First-principles data

Within PBEsol, the band of the Si-O stretch of OH bonded to Si (mixed with the bend of OH bonded to Si; motion of the slab's own bonds; 5 modes per cell) at the reacting site after the step Hf-O-H* + AlMe3 → Hf-O-AlMe2* + CH4 (earlier: HfCl4 binds at O-H and loses Cl as HCl, then H2O replaces the grafted group's Cl with OH, releasing HCl (three times)) on OH-terminated α-cristobalite SiO2(101) with 4.9 single Si-OH groups per nm² (1.6 nm² surface cell) (remark: not checked against measurements; the product may have lower forms; rough, from few k-points) is found to have an IR intensity per cell summed over both in-plane directions of 460 km/mol.